| compound | system | theory | remark | result |
|---|---|---|---|---|
| platinum cluster (n = 3) on a graphene support | lowest-energy isomer identified, without surface reaction | rev-vdW-DF2 | the same calculation in r2SCAN+rVV10 missed its lab check; the program warned about an electronic state | E$_{b}$/n relative to isolated gas-phase atoms (positive = bound) 3.13 eV |
| a 4-atom Pt cluster on bare WC(0001), ending in W | lowest form found, unreacted with the surface | DFT-PBEsol | the same calculation in r2SCAN+rVV10 missed its lab check; a larger cell may hold a lower, longer shape; the program warned about an electronic state | E$_{b}$/n relative to isolated gas-phase atoms (positive = bound) 7.08 eV |
| In2 on S-deficient monolayer MoS$_{2}$ (freestanding, one S vacancy per 16 top S sites) | lowest-energy isomer identified, without surface reaction | r2SCAN+rVV10 | this method missed its lab check; the flat form isn't level | E$_{b}$/n relative to isolated gas-phase atoms (positive = bound) 2.47 eV |
| Co_3 adsorbed on Si$_{0.5}$Ge$_{0.5}$(100)-(2×1) with two H atoms per surface dimer, one at each end | lowest-energy motif found, surface reactions not excluded | r2SCAN+rVV10 | this method missed its lab check; an atom lies within the surface; it reacts with the surface, and a lower structure may well be missing; its magnetic state differs between methods | E$_{b}$/n relative to isolated gas-phase atoms (positive = bound) 3.58 eV |
| a 5-atom Pd cluster on bare TiN(111), ending in Ti | lowest form found, unreacted with the surface | RPBE | the same calculation in r2SCAN+rVV10 missed its lab check; a larger cell may hold a lower, longer shape; the slab's magnetism may be an artefact | E$_{b}$/n relative to isolated gas-phase atoms (positive = bound) 4.10 eV; dissociation energy into adsorbed 3-atom and 2-atom clusters 0.24 eV |
| cluster of 2 molybdenum atoms on the (100) face of silicon (2×1 reconstruction), with one OH and one H coadsorbed on every dimer and all OH lined up on one side of the row | lowest-energy motif found, surface reactions not excluded | HSE06+D3(BJ)//r2SCAN+rVV10 | the same calculation in r2SCAN+rVV10 missed its lab check; an atom lies within the surface; it reacts with the surface, and a lower structure may well be missing | E$_{b}$/n relative to isolated gas-phase atoms (positive = bound) 3.33 eV |
| Pt_3 cluster on 1L-WSe$_{2}$ | lowest-energy isomer identified, without surface reaction | DFT-PBEsol | the same calculation in r2SCAN+rVV10 missed its lab check; the program warned about an electronic state | E$_{b}$/n relative to isolated gas-phase atoms (positive = bound) 3.77 eV |
| cluster of 6 Pt atoms on the bare (0001) surface of α-Al$_{2}$O$_{3}$ | lowest-energy isomer identified, without surface reaction | rev-vdW-DF2 | the same calculation in r2SCAN+rVV10 missed its lab check; the program warned about an electronic state | E$_{b}$/n relative to isolated gas-phase atoms (positive = bound) 4.27 eV |